DFT results

PET-MAD-S 1.6 (machine-learned potential) gives CsKAgBiBr6 in F-43m a volume of 35.8 Å³ per atom.

PBE+D3(BJ) gives Sb2S3 in R-3m (+0.5% (0001) biaxial strain) a strain energy E_s of 0.392 meV/atom and a direction-averaged in-plane stress σ_ip (positive for tension) of 0.538 GPa.

PET-MAD-S 1.6+D3(BJ) (machine-learned potential) predicts that TaAs in I41md has an isotropic shear modulus μ (Hill approximation) of 99.62 GPa, a Young's modulus E in the Hill approximation of 247.3 GPa, a c11 of 291.9 GPa, a c12 of 110.9 GPa, a c13 of 101.0 GPa and a c33 of 234.4 GPa.

r²SCAN gives Cs2K2Co2O5 in P21/c a net magnetization of 0.00 μ_B/atom.

r²SCAN gives Al3NPAs in P3m1 (under biaxial strain of +2% in the (0001) plane, other dimensions fixed) a strain energy E_s of 9.565 meV/atom and a direction-averaged in-plane stress σ_ip (positive for tension) of 4.222 GPa.

MACE-MPA-0 (machine-learned potential) gives Cs2SbCl6 in I41/amd (-3% (100) biaxial strain) a volume of 35.0 Å³ per atom.

PBEsol gives InAl7N8 in P3m1 a unit-cell parameter a of 3.159 angstrom, a cell parameter along the c axis of 20.45 angstrom, a volumetric mass density of 3.907 g/cc, a mean nearest-neighbour (NN) spacing of 1.905 angstrom, a shortest In nearest-neighbour distance of 2.055 angstrom and a d_max from In to its first coordination shell of 2.190 angstrom.

AM05 predicts that W2PtAl5 in P4/mmm has an electronic density of states near the Fermi level (within about 0.2 eV) of 0.527 states/eV per atom.